DFT results

## homogeneous gas reaction NbI5 + SiCl2 → Nb(SiCl2I)I4 (bond insertion)
ωB97X-D3(BJ) results
remark: the bond is only partly broken in the product
Nb-I distance (broken bond, in the product): 3.06 Å
Nb-I Mayer bond order (broken bond, in the product): 0.51
Nb-Si distance (new bond in the product): 2.56 Å
Nb-Si Mayer bond order (new bond in the product): 0.91
Si-I distance (new bond in the product): 2.46 Å
Si-I Mayer bond order (new bond in the product): 0.95

## post-abstraction complex for NbI5 + CH3 → NbI4 + CH3I (gas phase), in the doublet electronic state
ωB97X-D3(BJ) results
Nb-I distance (bond that the reaction breaks): 2.88 Å
Nb-I Mayer bond order (bond that the reaction breaks): 0.53
C-I distance (bond that the reaction forms): 2.11 Å
C-I Mayer bond order (bond that the reaction forms): 1.03

## homogeneous gas reaction NbI5 + SiF2 → Nb(SiF2I)I4 (bond insertion)
ωB97X-D3(BJ) results
Nb-I distance (reacting bond in the first reactant): 2.60 Å
Nb-I Mayer bond order (reacting bond in the first reactant): 1.27
Hirshfeld charge on the Nb in the first reactant: 0.46 e

## pre-reaction complex of the gas-phase ligand exchange NbI5 + SiH3N(CH3)2 → Nb(N(CH3)2)I4 + SiH3I, singlet state
ωB97X-D3(BJ) results
Nb-I distance (bond that the reaction breaks): 2.68 Å
Nb-I Mayer bond order (bond that the reaction breaks): 1.20
Si-N distance (bond that the reaction breaks): 1.80 Å
Si-N Mayer bond order (bond that the reaction breaks): 0.86
Nb-N distance (bond that the reaction forms): 2.54 Å
Nb-N Mayer bond order (bond that the reaction forms): 0.30

## protonolysis reaction NbF5(g) + HI(g) → NbF4I(g) + HF(g)
ωB97X-D3(BJ) results
Nb-I distance (new bond in the first product): 2.59 Å
Nb-I Mayer bond order (new bond in the first product): 1.23
Hirshfeld charge on the Nb in the first product: 0.98 e
H-F distance (new bond in the second product): 0.93 Å
H-F Mayer bond order (new bond in the second product): 0.97